| formula | symmetry | case | experimental value | functional | remark | result |
|---|---|---|---|---|---|---|
| PbFCl-type LaSeF | P4/nmm, No. 129 | - | - | DFT (LDA) | - | lowest optical phonon frequency at Γ (imaginary shown as negative) 85.54 cm^-1 |
| CoCuCrS4 | P222, No. 16 | - | - | DFT (LDA) | doubtful | mean atomic volume 18.0 Å3/atom |
| LaGeS | P4/nmm, No. 129 | - | - | optB88-vdW | - | computed band-gap energy 0.00 eV |
| PdCuP2 | P-3m1, No. 164 | - | - | DFT-r2SCAN | - | DOS within ~0.4 eV of EF 0.407 states/eV per atom; highest Γ-point phonon frequency of the simulation cell 311.7 cm^-1 |
| ZrW3Ge2 | I4mm, No. 107 | - | - | DFT-r2SCAN | - | DOS within ~0.2 eV of EF 0.362 states/eV per atom; directionally averaged bare plasma frequency 2.284 eV; free-carrier plasma energy in the ab plane 2.530 eV; ωp ∥ c 1.690 eV; (ρλ)_avg over directions 42.20 10⁻¹⁶ Ω m²; product of resistivity and electron mean free path in the ab plane 35.57 10⁻¹⁶ Ω m² |
| Ca4Pt2FeNiN2 | I4/mmm, No. 139 | biaxial ε∥ = +1.6%, (001) plane | - | DFT-r2SCAN | without LO-TO splitting | highest optical phonon frequency at Γ 850 cm^-1 |
| Cs2Na3LiF6 | C2, No. 5 | - | - | DFT-PBEsol | - | average ε∞ 2.218; n∞ (orientational average) 1.489 |
| LaPtGe2Si | I4mm, No. 107 | - | - | DFT-r2SCAN | - | c-axis resistivity–mean free path product 40.28 10⁻¹⁶ Ω m² |
| InBN2 | P-4m2, No. 115 | 4.5 GPa | - | PBEsol on HSE06 bands+SOC | - | isotropically averaged electron mobility μe at 300 K 685.7 cm²/Vs; in-plane (basal) electron mobility at 300 K 693.4 cm²/Vs; μe along c at 300 K 670.4 cm²/Vs; μh (300 K, directional average) 86.92 cm²/Vs; hole drift mobility μp (⊥ c, T = 300 K) 88.15 cm²/Vs; hole mobility parallel to c at T = 300 K 84.46 cm²/Vs |
| Ga3AlN4 | Amm2, No. 38 | -1.5% [001] uniaxial strain | - | DFT-r2SCAN | - | mean atomic volume 11.1 Å3/atom |
| Fe3Ge | Pm-3m | -3% uniaxial strain along [111] | unstrained Fe3Ge (cubic L1_2 (ε1), Pm-3m): saturation moment per atom = 1.65 μB (0 K) | BEEF-vdW | - | net magnetic moment μ 1.62 μB per atom |
| NbSe2 | P63/mmc | - | - | PBEsol+DMFT | - | max. long-lived d moment (PM state) 0.182 μB; largest unscreened (instantaneous) d-shell local moment 1.708 μB; quasiparticle mass enhancement 1.133 |
| LaLu3O6 | Pmn21, No. 31 | biaxial ε∥ = +2%, (100) plane | - | DFT-PBEsol | - | energy relative to the unstrained structure 8.615 meV/atom; average in-plane stress (σxx + σyy)/2 (tensile > 0) 5.338 GPa |
| IrRh3In4 | Im-3m, No. 229 | - | - | TM | - | formation energy from the elements -0.43 eV per atom |
| V3Mn6Zn2Cd | Cmmm, No. 65 | - | - | mBEEF | doubtful | DOS within ~0.4 eV of EF 0.440 states/eV per atom; degree of spin polarisation around EF -6.04 %; maximum site-projected spin moment 3.664 μB |
| LiHfRhPb | F-43m, No. 216 | - | - | PET-OMAD-S (machine-learned potential) | without LO-TO splitting | highest optical phonon frequency at Γ 360 cm^-1 |